{"formula": "bilayer of H-WSTe (S-W-Te from the bottom) on WSe2 with its upper layer shifted 5/6 of the cell's long diagonal from AbA AbA stacking", "case": "sites lettered from the bottom, anions in capitals, strained to a common lattice, AbA BcB is at 1/3", "xc": "r²SCAN+rVV10", "remark": "not checked against measurements", "energy relative to AbA BcB stacking [meV per unit cell]": 51.33, "interlayer spacing between the facing atomic planes [Å]": 3.519, "electrostatic potential step (vacuum above minus below) [mV]": 1421.7}
{"formula": "amorphous SiO2 with 4.1 OH per 100 Å² of surface", "case": "reaction O-[C5H13O2Si]* + MoO2Cl2 → O-MoOCl2(O[C5H13O2Si])* at a full inhibitor layer of trimethoxy(propyl)silane (bound by Si(nPr)(OMe)3 + H* → SiC5H13O2* + CH4O; 2.8 per nm²), less one molecule per cell,, 1.45 nm² cell, gas at 10 Pa", "xc": "transition-state theory on rev-vdW-DF2//r²SCAN+rVV10", "remark": "not checked against measurements; from a constrained structure, not a true saddle; one patch of a glass that a learned potential made; the product can fall back, so it assumes a further step that takes 1 s; the slab has a lower form; the true top may be higher; with estimated vibrations", "log10 of the net rate per site in s⁻¹, ignoring competing reactions (250 °C)": -13.4, "log10 of the net rate per site in s⁻¹, ignoring competing reactions (400 °C)": -13.4, "log10 of the net rate per site in s⁻¹, ignoring competing reactions (550 °C)": -13.5}
{"formula": "glassy InGaZnO4", "case": "O atom (bonded to 2 In, 1 Ga and 1 Zn; 3.20 Å from the defect) at an O vacancy (charge +2; the missing O was bonded to 1 Ga and 3 Zn; nearest metals Zn at 2.1 Å, Zn at 2.6 Å, Zn at 2.7 Å, Ga at 2.9 Å and In at 3.5 Å)", "xc": "DFT-r2SCAN", "remark": "such values missed their lab check; a learned potential made the glass", "quadrupole coupling C_Q of ¹⁷O [MHz]": 2.53, "field-gradient asymmetry η": 0.64}
{"formula": "reaction 1/2 [RuF5]2(g) + 5/4 CH3OH(g) → Ru(s) + 5/4 CO(g) + 5 HF(g)", "xc": "optB88-vdW//rev-vdW-DF2", "remark": "this method missed its lab check, putting depositions too far uphill", "electronic reaction energy [eV]": -1.20, "reaction free energy with each gas at 1 bar (200 °C) [eV]": -4.46, "reaction free energy with each gas at 1 bar (300 °C) [eV]": -5.09, "reaction free energy with each gas at 1 bar (400 °C) [eV]": -5.71}
{"formula": "clean Si(001)-2×1", "case": "band of the scissor of GeH2 bonded to Ge (mixed with the scissor of GeH2 bonded to Ge and Si; one mode per cell) at the reacting site after the step Ge2H6(g) → Ge2H5* + H* (at neighbouring atoms of two dimers in one row (bare Si and bare Si)), 2.4 nm² cell", "xc": "DFT-PBEsol", "remark": "not checked against measurements; the product may have lower forms; rough, from few k-points", "infrared intensity (per cell, summed over both in-plane directions) [km/mol]": 120}
{"formula": "cleavage of the V(NH2)2–O bond in gas-phase VO(NH2)2", "xc": "r²SCAN-D4//ωB97X-D3(BJ)", "remark": "not checked against measurements", "bond dissociation energy at 0 K [eV]": 7.01}
{"formula": "TiF4 on amorphous HfO2 with 6.7 OH/nm²", "case": "coverage 0.84 per nm², intact", "xc": "HSE06-D3//r²SCAN+rVV10", "remark": "not checked against measurements; partly dissociated, with a bond stretched by over 18%; one small patch, and a learned potential made the glass; a bond of the surface opens", "adsorption energy (negative if bound) [eV]": -2.45}
{"formula": "vacuum-separated ZrO2 (111) slab containing 5 cation planes and constructed from the non-centrosymmetric orthorhombic structure (space group Pca2_1)", "case": "polar axis c, at -1.5% biaxial strain, bare", "xc": "LDA on r²SCAN+rVV10 geometries", "remark": "not checked against measurements; includes the effect of the field from its faces' net charge", "excess energy per surface area (mean of both faces, relative to the equally strained crystal) [J/m²]": 1.503, "energy relative to the bulk monoclinic (P21/c) phase without strain [meV per cation]": 451.0}
{"formula": "Ir", "sg": "Fm-3m", "case": "step along [011] on the (100) surface, unreconstructed, one layer high", "xc": "LDA on rescaled PBEsol geometries", "remark": "not checked against measurements; not converged with the slab's thickness or the k-mesh; fitted to a few narrow terraces", "step-step repulsion coefficient A (in an energy per length of A/w² for terraces of width w) [meV Å]": 352}
{"formula": "gaseous GaMe(nBu)⁻", "case": "singlet, anion of: butyl(methyl)gallium", "xc": "ωB97X-D3(BJ)", "Hirshfeld charge on the Ga atom [e]": -0.18, "Hirshfeld charge on the methyl ligand [e]": -0.39, "Hirshfeld charge on the butyl ligand [e]": -0.44}
{"formula": "an adlayer of chd on Rh(211)", "case": "1.07 nm² cell, chd: 1,3-cyclohexadiene", "xc": "optB88-vdW//rev-vdW-DF2", "remark": "not checked against measurements", "mean adsorption energy per adsorbate (negative if bound) (0.9 per nm²) [eV]": -2.88, "mean adsorption energy per adsorbate (negative if bound) (1.9 per nm²) [eV]": -2.87, "mean adsorption energy per adsorbate (negative if bound) (2.8 per nm²) [eV]": -2.10, "mean adsorption energy per adsorbate (negative if bound) (3.7 per nm²) [eV]": -1.47}
{"formula": "C", "sg": "#227", "case": "Va_C, net spin 2 μB at charge 0 and 3 μB at charge -1, in a metastable form at charge 0", "xc": "DFT-HSE06", "transition level above valence band (0/-1) [eV]": 2.14, "transition level below conduction band (0/-1) [eV]": 3.16}
{"formula": "monoclinic-phase HfO2(001) capacitor with TaN(001) electrodes", "case": "N atom (bonded to 4 Ta at 2.18 to 2.32 Å and 1 Hf at 2.27 Å; in the electrode's outer plane) in a stack", "xc": "PBEsol ΔSCF on r²SCAN geometries", "remark": "atoms' shifts narrowly missed their lab check; one small model of the interface; the stack has a lower, rebuilt form", "core-level N 1s binding energy (from the Fermi level, calibrated to one measured line) [eV]": 397.68, "core-level N 1s binding-energy shift (relative to the mean line inside the electrode) [eV]": -0.32, "initial-state part of the N 1s shift (relative to the mean line inside the electrode) [eV]": -0.30, "final-state (screening) part of the N 1s shift (relative to the mean line inside the electrode) [eV]": -0.02}
{"formula": "elementary step MoO2(NH2)Br* + H* → MoO2(NH2)* + HBr* on β-Mo2N(001) with mixed Mo/N termination", "xc": "optB88-vdW//rev-vdW-DF2", "remark": "this method puts whole depositions too far uphill", "reaction energy (each species adsorbed separately) [eV]": 2.38}
{"formula": "rearranged form of bare C54-TiSi2(001), after adsorbing 5.1 Cl per nm²", "case": "removal of one surface atom as TiCl(g), 1.57 nm² cell", "xc": "rev-vdW-DF2//r²SCAN+rVV10", "remark": "not checked against measurements; a rebuilt layer, which a real surface needn't reach; an upper bound", "removal energy (at the easiest site found, with any ligands taken from the surface) [eV]": 6.14}
{"formula": "one Au atom on free-standing pristine graphene, at 2% biaxial tension", "case": "where it lands", "xc": "r²SCAN+rVV10", "Bader charge of Au [e]": -0.07, "Hirshfeld moment of Au [μB]": 0.77, "net spin moment [μB]": 1, "shortest Au-C distance [Å]": 2.32}
{"formula": "gaseous Ga(NCO)2", "case": "name: bis(isocyanato)gallium", "xc": "CCSD(T)//ωB97X-D3(BJ)", "remark": "not checked against measurements", "vertical ionization energy [eV]": 9.06, "adiabatic ionization energy [eV]": 8.02, "vertical electron affinity [eV]": 2.58, "adiabatic electron affinity [eV]": 3.27, "anion vertical detachment energy [eV]": 4.00}
{"formula": "clean Mo(110)", "case": "reaction Ru(tmm)(CO)3 → Ru(tmm)(CO)2* + CO* (Ru(tmm)(CO)3 = tricarbonyl(trimethylenemethane)ruthenium) at a full inhibitor layer of butylphosphonic acid (bound by BuPO3H2 → PC4H10O3* + ½ H2; 5.9 per nm²), less one molecule per cell,, 1.54 nm² cell, gas at 10 Pa", "xc": "transition-state theory on optB88-vdW//r²SCAN+rVV10", "remark": "not checked against measurements; a structure isn't fully relaxed; from a constrained structure, not a true saddle; the final products' energy is unknown; the inhibitors move aside, over an unknown barrier; the reference layer relaxed to a lower form; with estimated vibrations", "log10 of the net rate per site in s⁻¹, ignoring competing reactions (150 °C)": -79.9, "log10 of the net rate per site in s⁻¹, ignoring competing reactions (250 °C)": -65.2, "log10 of the net rate per site in s⁻¹, ignoring competing reactions (350 °C)": -55.2}
{"formula": "adsorbed Cu cluster of size n = 6 on W(110)", "case": "unreacted with the surface", "xc": "DFT-PBEsol", "remark": "the same calculation in r2SCAN+rVV10 missed its lab check", "energy of the heaped or upright form less the flat-lying form [eV]": 1.04}
{"formula": "loss of one H atom from adsorbed CH3C to the surface, forming CH2C* and H*, on Si-terminated MoSi2(112) in the tetragonal phase", "xc": "rev-vdW-DF2", "remark": "not checked against measurements; the surface itself rearranges", "reaction energy (each species adsorbed separately) [eV]": 0.13}
{"formula": "the gas-phase reaction [Ag(NMe2)]2 → 2 Ag(NMe2)", "xc": "ωB97M(2)//PBE0-D3(BJ)", "remark": "not checked against measurements", "dissociation enthalpy at 298 K [kJ/mol]": 208.0}
{"formula": "gaseous GaH2(NHMe)⁺", "case": "doublet, cation of: dihydrido(methylamido)gallium", "xc": "ωB97X-D3(BJ)", "Hirshfeld charge on the Ga atom [e]": 0.67, "Hirshfeld charge on each lone H on the central Ga [e]": -0.06, "Hirshfeld charge on the methylamido ligand [e]": 0.45, "Hirshfeld spin population on the Ga atom": 0.05, "Hirshfeld spin population on each lone H on the central Ga": 0, "Hirshfeld spin population on the methylamido ligand": 0.96}
{"formula": "aqueous-phase reaction of the F⁻ ion with the hydrogen-terminated Si10 cage that cleaves the SiH2-Si bond at an edge site representing the (100) surface", "case": "3 further explicit waters, etchant at 1 mol/L, direct path with no adduct", "xc": "ωB97M-V/SMD//B3LYP-D4", "remark": "this method missed its lab check", "Gibbs energy barrier at 25 °C (largest rise from the reactants or any minimum reached first) [kJ/mol]": 94.3, "log10 of the Eyring rate per bond in s⁻¹ (25 °C, 1 mol/L of etchant)": -3.7, "log10 of the second-order Eyring rate constant per bond in L mol⁻¹ s⁻¹ (25 °C, dilute limit)": -3.7}
{"formula": "porous carbon-doped oxide (SiCOH) with a methyl-to-silicon ratio of 2:3 (Si27C18O45H54 supercell)", "case": "one HCl molecule, at one cell's bottleneck, centred 2.37 Å from the nearest atom of the undisturbed glass, closest contact H to H 2.27 Å", "xc": "transition-state theory on r²SCAN+rVV10", "remark": "not checked against measurements; the glass is a bond-switching model; a lower path may be missing; uncertain by an order of magnitude or more; a real film may be far more permeable", "log10 of the permeability in mol/(m s Pa) (that cell's, dilute gas, 200 °C)": -11.2, "log10 of the permeability in mol/(m s Pa) (that cell's, dilute gas, 400 °C)": -11.7}